Computed values

Q: What does HSE06 give for BaRuRhP$_{2}$ (I$\bar{4}$m2) (remark: doubtful: it includes the strain energy of another functional's geometry)?
A: The formation energy is -1.2 eV/atom.

Task: estimate the MS2 result for K4Pt2TeSe3 (Cm) (remark: doubtful: it includes the strain energy of another functional's geometry).
Answer: formation energy -0.9 eV/atom

Q: What does HSE03 give for a sheet of HfPt2S3Se3 (Cm) (1 layer)?
A: The calculated minimum vertical band gap is 1.619 eV.

Q: What does r2SCAN+D3(BJ)-ATM give for the (001) surface of Zr3Zn4In2 (C2/m) (14.7 Å film)?
A: The electron work function is 4.2 eV.

Q: What does r²SCAN give for TbTiSi (P4/nmm)?
A: The magnetization M is 2.5 μ_B/atom.

Task: estimate the r²SCAN result for the (100) facet of LaZn$_{3}$Al (I4mm) (4.3 Å film).
Answer: mean nearest-neighbour distance 2.670 Å, z$_{max}$ − z$_{min}$ of the slab's atomic positions 2.376 Å and separation of the closest pair of atoms 2.546 Å

Q: What does MACE-MPA-0 (machine-learned potential) give for Hg$_{2}$Mg$_{3}$STe$_{3}$Se (Pm)?
A: The shear modulus (VRH average) is 14.22 GPa, the isotropic Young's modulus in the Voigt–Reuss–Hill (VRH) scheme is 37.69 GPa, the maximum phonon frequency at Γ (simulation cell) is 327.7 cm-1, the ΔE$_{mix}$ vs. R3m Hg$_{2}$Mg$_{3}$SSe$_{4}$ and R3m Hg$_{2}$Mg$_{3}$STe$_{4}$ is -2.132 meV atom⁻¹, the Poisson's ratio (Voigt–Reuss–Hill average) is 0.325 and the longitudinal sound velocity v$_{l}$ (polycrystalline) is 3.314 km/s.

Q: What does PBEsol give for the (10$\bar{1}$1) facet of Fe$_{2}$Ir$_{3}$ (R$\bar{3}$m) (9.2 Å film)?
A: The electron work function is 5.0 eV.

Task: estimate the LDA result for B$_{6}$P$_{5}$N (P$\bar{6}$2m) (remark: doubtful: it includes the strain energy of another functional's geometry).
Answer: ΔE$_{mix}$ vs. P63/mmc BN and P63/mmc BP 146.9 meV atom⁻¹

Task: estimate the r2SCAN+D3(BJ) result for a neutral tungsten monovacancy ($\mathrm{v_{W}}$) (site 2 of 2) in VW$_{2}$TaS$_{8}$ (P3m1) (36-atom cell).
Answer: density of states within about 0.4 eV of the Fermi energy 0.251 states/eV per atom, spin polarisation in the vicinity of the Fermi level -21.11 % and maximum site-projected spin moment 0.979 Bohr magnetons

Q: What does rVV10 give for Bi substituting for Se (site 1 of 9) in Hf3Zr2SSe9 (P3m1) (1 in 36)?
A: The energy of substitution is 2.5 eV.

Task: estimate the HSE06 result for the (11$\bar{2}$0) facet of TiTaZnC (R3m) (7.7 Å film).
Answer: density of states within about 0.2 eV of the Fermi energy 0.430 states/eV per atom

Q: What does AM05 give for a neutral Sb-on-Pd antisite (site 1 of 4) in Cr2Pd9Sb (P4/mmm) (24-atom cell)?
A: The density of states within about 0.4 eV of the Fermi energy is 1.004 states/eV per atom, the spin polarisation in the vicinity of the Fermi level is 43.32 % and the maximum site-projected spin moment is 3.009 Bohr magnetons.

Q: What does HSE06 give for the (001) facet of Co$_{3}$Si (Cmcm) (3.6 Å film)?
A: The electron work function is 4.6 eV.

Task: estimate the HSE06 result for the (110) facet of Sr$_{2}$RuH$_{6}$ (Fm$\bar{3}$m) (5.3 Å film).
Answer: calculated band-gap energy 3.2 eV

Q: What does BEEF-vdW give for a neutral indium monovacancy (VIn) (site 2 of 7) in In$_{7}$GaTe$_{2}$Se$_{6}$ (Pm) (32-atom cell) (remark: doubtful)?
A: The net spin magnetisation per cell is 0.391 Bohr magnetons and the maximum site-projected spin moment is 0.035 Bohr magnetons.

Q: What does r²SCAN give for Nb$_{3}$WMo$_{2}$ (Cm)?
A: The volume is 17 Å³ per atom.

Task: estimate the r²SCAN result for the (110) surface of ZrAuIn (F-43m) (6.8 Å film).
Answer: mean nearest-neighbour distance 2.771 Å, z$_{max}$ − z$_{min}$ of the slab's atomic positions 4.683 Å and separation of the closest pair of atoms 2.740 Å

Task: estimate the LDA result for the (010) surface of Hf3Ti2C2N3 (Imm2) (6.7 Å film) (remark: doubtful: it includes the strain energy of another functional's geometry).
Answer: surface energy γ 2.0 J m-2

Task: estimate the r²SCAN result for Ca$_{2}$BiAs (P4/mmm).
Answer: volume 27 Å³ per atom

Task: estimate the r2SCAN+rVV10 result for substitutional aluminum on the iron site (AlFe) in FeF$_{2}$ (Pa$\bar{3}$) (1 in 16).
Answer: net spin magnetisation per cell 59 Bohr magnetons and maximum site-projected spin moment 3.585 Bohr magnetons

Experimentally, BaTiO3 (P4mm) has a formation enthalpy of -1659.8 kJ/mol (298 K).
Task: estimate the HSE06 result for BaTiO$_{3}$ (C222$_{1}$) (remark: doubtful: it includes the strain energy of another functional's geometry).
Answer: formation energy -3.3 eV/atom

Q: What does r²SCAN give for substitutional chlorine on the bromine site (ClBr) in vacancy-ordered double perovskite Cs$_{2}$TeBr$_{6}$ (1 in 24)?
A: The energy of substitution is -0.2 eV.

Q: What does PET-OMAD-S (machine-learned potential) give for Lu$_{2}$Sc$_{2}$CS$_{3}$ (Cmmm)?
A: The shear modulus (VRH average) is 65.26 GPa, the isotropic Young's modulus in the Voigt–Reuss–Hill (VRH) scheme is 161.8 GPa, the maximum phonon frequency at Γ (simulation cell) is 503.5 cm-1, the ΔE$_{mix}$ vs. Cmmm Sc$_{4}$CS$_{3}$ and Cmmm Lu$_{4}$CS$_{3}$ is 34.71 meV atom⁻¹, the Poisson's ratio (Voigt–Reuss–Hill average) is 0.240 and the longitudinal sound velocity v$_{l}$ (polycrystalline) is 5.337 km/s.

Task: estimate the HISS result for K$_{2}$VBr$_{6}$ (C2/m).
Answer: magnetization M 0.1 μ_B/atom

Q: What does HSE06 give for ordered AlP$_{0.6}$As$_{0.4}$ (Cm)?
A: The calculated largest energy gap near the Fermi level is 2.117 eV and the calculated energy gap between occupied and unoccupied states is 2.117 eV.

Q: What does AK13 give for Fe substituting for V in CaV2O5 (Pmmn) (1 in 8) (remark: not the ground state)?
A: The net spin magnetisation per cell is 11 Bohr magnetons and the maximum site-projected spin moment is 3.977 Bohr magnetons.

Task: estimate the PBEsol result for InSeO3F (P-1) (remark: without LO-TO splitting).
Answer: highest Γ-point phonon frequency 820 cm-1

Task: estimate the HLE17 result for the (110) facet of NaCuC$_{2}$ (P4/mmm) (7.9 Å film).
Answer: E$_{vac}$ − E$_{CBM}$ 3.7 eV

Q: What does r2SCAN+rVV10 give for Ca$_{3}$Y$_{3}$AgS$_{8}$ (R$\bar{3}$m)?
A: The calculated largest energy gap near the Fermi level is 0.413 eV and the calculated energy gap between occupied and unoccupied states is 0.413 eV.

Q: What does PBEsol+SOC give for the (001) surface of Fe2Co3Pt4 (C2/m) (7.5 Å film)?
A: The magnetization M is 1.5 μ_B/atom.

Task: estimate the PBEsol result for Al$_{3}$In$_{3}$PAs$_{5}$ (P1).
Answer: formation energy -0.3 eV/atom